When the Y-Ti pair (Y_Zr–Ti_Zr) in monoclinic zirconia (P2_1/c, No. 14) (charge 0, spin 1/2, about C1 symmetry, nucleus: O with 1 Ti at 2.07 Å and 3 Zr at 2.19 to 2.48 Å, 2.66 Å from the atom with the most spin) is calculated with PBEsol on HSE06 geometries (remark: a lower, rearranged state exists), the isotropic ¹⁷O hyperfine coupling a is -3.70 MHz, the axial ¹⁷O hyperfine coupling b (A∥ = a + 2b) is -5.37 MHz, the quadrupole coupling eQVzz/h of ¹⁷O is -0.79 MHz and the net spin on the atom (in its Voronoi cell) is 0.033 electrons.